Computed values

harmonic transition-state theory on r²SCAN+rVV10//rev-vdW-DF2 run on reaction Hf(N(CH3)2)(NH2)* + H* → Hf(NH2)* + HN(CH3)2* on Hf/N-terminated HfN(100) (remark: the same calculation in rev-vdW-DF2 missed its lab check on barriers; the program warned about an electronic state; the saddle is only one stage's, and another may be higher; DFT didn't follow the whole path) finished: log10 of the forward rate constant in s⁻¹ (200 °C, per site at unit coverages) = -19.0, log10 of the forward rate constant in s⁻¹ (300 °C, per site at unit coverages) = -13.4, log10 of the forward rate constant in s⁻¹ (400 °C, per site at unit coverages) = -9.4, log10 of the backward rate constant in s⁻¹ (300 °C, per site at unit coverages) = 4.9
harmonic transition-state theory on RPBE//rev-vdW-DF2 run on AlH3Cl* + NiCl* → AlH2Cl* + NiHCl* step on the (110) surface of NiAl with mixed Al/Ni termination finished: log10 of the forward rate constant in s⁻¹ (200 °C, per site at unit coverages) = 9.4, log10 of the forward rate constant in s⁻¹ (300 °C, per site at unit coverages) = 10.0, log10 of the forward rate constant in s⁻¹ (400 °C, per site at unit coverages) = 10.5, log10 of the backward rate constant in s⁻¹ (300 °C, per site at unit coverages) = 8.4
harmonic transition-state theory on r²SCAN+rVV10//rev-vdW-DF2 run on dissociation of adsorbed MoBr2 into MoBr* and Br* on Si-terminated Mo3Si(110) (remark: the same calculation in rev-vdW-DF2 missed its lab check on barriers) finished: log10 of the forward rate constant in s⁻¹ (200 °C) = 8.0, log10 of the forward rate constant in s⁻¹ (300 °C) = 8.9, log10 of the forward rate constant in s⁻¹ (400 °C) = 9.5, log10 of the backward rate constant in s⁻¹ (300 °C, per site at unit coverages) = 11.2
harmonic transition-state theory on r²SCAN+rVV10//rev-vdW-DF2 run on CH2C(O)O* + O* → CHC(O)O* + OH* step on the (321) surface of Mo (remark: the same calculation in rev-vdW-DF2 missed its lab check on barriers) finished: log10 of the forward rate constant in s⁻¹ (200 °C, per site at unit coverages) = 0.1, log10 of the forward rate constant in s⁻¹ (300 °C, per site at unit coverages) = 2.4, log10 of the forward rate constant in s⁻¹ (400 °C, per site at unit coverages) = 3.9, log10 of the backward rate constant in s⁻¹ (300 °C, per site at unit coverages) = 5.1
harmonic transition-state theory on r²SCAN+rVV10//rev-vdW-DF2 run on the reaction SiF2(CH3)2* → SiF(CH3)2* + F* on W(110) (remark: the same calculation in rev-vdW-DF2 missed its lab check on barriers; DFT didn't follow the whole path) finished: log10 of the forward rate constant in s⁻¹ (200 °C) = 9.1, log10 of the forward rate constant in s⁻¹ (300 °C) = 9.6, log10 of the forward rate constant in s⁻¹ (400 °C) = 10.0, log10 of the backward rate constant in s⁻¹ (300 °C, per site at unit coverages) = 4.6, log10 of the reaction probability per collision from the gas (300 °C) = -1.6
harmonic transition-state theory on r²SCAN+rVV10//rev-vdW-DF2 run on the reaction Mo(N(CH3)2)4(NH)* → Mo(HN(CH3)2)(N(CH3)2)3N* on Mo/N-terminated β-Mo2N(001) (remark: the same calculation in rev-vdW-DF2 missed its lab check on barriers) finished: log10 of the forward rate constant in s⁻¹ (200 °C) = -0.8, log10 of the forward rate constant in s⁻¹ (300 °C) = 1.6, log10 of the forward rate constant in s⁻¹ (400 °C) = 3.2, log10 of the backward rate constant in s⁻¹ (300 °C) = 5.6
harmonic transition-state theory on optB88-vdW//rev-vdW-DF2 run on surface reaction SiH3Cl(ads) → SiH3(ads) + Cl(ads) on Ni/Si-terminated NiSi(111) with 2.6 Si adatoms per nm², 1.16 nm² cell (remark: the same calculation in rev-vdW-DF2 missed its lab check on clean surfaces' barriers; the path may rise further; only an estimate, as no saddle converged) finished: log10 of the forward rate constant in s⁻¹ (200 °C) = 5.1, log10 of the forward rate constant in s⁻¹ (300 °C) = 6.2, log10 of the forward rate constant in s⁻¹ (400 °C) = 6.9, log10 of the backward rate constant in s⁻¹ (300 °C, per site at unit coverages) = 0.0, log10 of the reaction probability per collision from the gas (300 °C) = -5.5
harmonic transition-state theory on RPBE//rev-vdW-DF2 run on CH3CH2CH2* dissociation to CH3CH2CH* and H* on C54-phase TiSi2(131) with mixed Si/Ti termination (indexed with a < b < c) finished: log10 of the forward rate constant in s⁻¹ (200 °C) = 5.5, log10 of the forward rate constant in s⁻¹ (300 °C) = 6.8, log10 of the forward rate constant in s⁻¹ (400 °C) = 7.8, log10 of the backward rate constant in s⁻¹ (300 °C, per site at unit coverages) = 6.4
harmonic transition-state theory on rev-vdW-DF2 run on SiF2CH3 dissociation into CH3 and SiF2 on the Ni-terminated (100) surface of δ-Ni2Si (lattice axes b < a < c) (remark: this method missed its lab check on barriers; no saddle was found on the path) finished: log10 of the forward rate constant in s⁻¹ (200 °C) = 8.5, log10 of the forward rate constant in s⁻¹ (300 °C) = 9.5, log10 of the forward rate constant in s⁻¹ (400 °C) = 10.2, log10 of the backward rate constant in s⁻¹ (300 °C, per site at unit coverages) = 12.0
harmonic transition-state theory on RPBE//rev-vdW-DF2 run on surface reaction SiCl2N(CH3)2_ads → N(CH3)2_ads + SiCl2_ads on TaSi2(10-12), Si termination (remark: the barrier may be far too high, as the path may not begin at the reactant's lowest pose) finished: log10 of the forward rate constant in s⁻¹ (200 °C) = 3.4, log10 of the forward rate constant in s⁻¹ (300 °C) = 5.1, log10 of the forward rate constant in s⁻¹ (400 °C) = 6.3, log10 of the backward rate constant in s⁻¹ (300 °C, per site at unit coverages) = 6.8
harmonic transition-state theory on optB88-vdW//rev-vdW-DF2 run on reaction Ru(dmpd)* + O* → Ru(CH3C(CH2)CC(CH2)CH3)* + OH* on Ru(10-11), dmpd: 2,4-dimethylpentadienyl (remark: the same calculation in rev-vdW-DF2 missed its lab check on barriers) finished: log10 of the forward rate constant in s⁻¹ (200 °C, per site at unit coverages) = -3.5, log10 of the forward rate constant in s⁻¹ (300 °C, per site at unit coverages) = -0.5, log10 of the forward rate constant in s⁻¹ (400 °C, per site at unit coverages) = 1.6, log10 of the backward rate constant in s⁻¹ (300 °C, per site at unit coverages) = 3.2
harmonic transition-state theory on rev-vdW-DF2 run on CH3CCH* → CH3CC* + H* on the Sc/Si-terminated ScSi(010) surface (lattice constants c < a < b) (remark: this method missed its lab check on barriers) finished: log10 of the forward rate constant in s⁻¹ (200 °C) = 6.9, log10 of the forward rate constant in s⁻¹ (300 °C) = 8.2, log10 of the forward rate constant in s⁻¹ (400 °C) = 9.1, log10 of the backward rate constant in s⁻¹ (300 °C, per site at unit coverages) = 6.1, log10 of the reaction probability per collision from the gas (300 °C) = 0.0
harmonic transition-state theory on r²SCAN+rVV10//rev-vdW-DF2 run on the reaction NHNH* → NHN* + H* on Ir(211) (remark: the same calculation in rev-vdW-DF2 missed its lab check on barriers) finished: log10 of the forward rate constant in s⁻¹ (200 °C) = 2.4, log10 of the forward rate constant in s⁻¹ (300 °C) = 4.3, log10 of the forward rate constant in s⁻¹ (400 °C) = 5.6, log10 of the backward rate constant in s⁻¹ (300 °C, per site at unit coverages) = 1.3, log10 of the reaction probability per collision from the gas (300 °C) = 0.0
harmonic transition-state theory on rev-vdW-DF2 run on the reaction CoO(iPr-amd)* → CoO* + iPr-amd* on Co(0001), iPr-amd: N,N'-diisopropylacetamidinate (remark: this method missed its lab check on barriers) finished: log10 of the forward rate constant in s⁻¹ (200 °C) = 3.3, log10 of the forward rate constant in s⁻¹ (300 °C) = 4.9, log10 of the forward rate constant in s⁻¹ (400 °C) = 6.1, log10 of the backward rate constant in s⁻¹ (300 °C, per site at unit coverages) = 9.8
harmonic transition-state theory on optB88-vdW//rev-vdW-DF2 run on the reaction Ru(Me-amd)* → Ru(CH3NC(CH3)NCH2)* + H* on Al-terminated RuAl(100), Me-amd: N,N'-dimethylacetamidinate (remark: the same calculation in rev-vdW-DF2 missed its lab check on barriers; the barrier may be too low, as DFT didn't follow the whole path) finished: log10 of the forward rate constant in s⁻¹ (200 °C) = 3.8, log10 of the forward rate constant in s⁻¹ (300 °C) = 5.5, log10 of the forward rate constant in s⁻¹ (400 °C) = 6.6, log10 of the backward rate constant in s⁻¹ (300 °C, per site at unit coverages) = 0.0
harmonic transition-state theory on optB88-vdW//rev-vdW-DF2 run on dissociation of adsorbed TiCl2 into TiCl* and Cl* on Al-terminated Al3Ti(110) (remark: the same calculation in rev-vdW-DF2 missed its lab check on barriers) finished: log10 of the forward rate constant in s⁻¹ (200 °C) = 4.1, log10 of the forward rate constant in s⁻¹ (300 °C) = 5.6, log10 of the forward rate constant in s⁻¹ (400 °C) = 6.7, log10 of the backward rate constant in s⁻¹ (300 °C, per site at unit coverages) = 10.9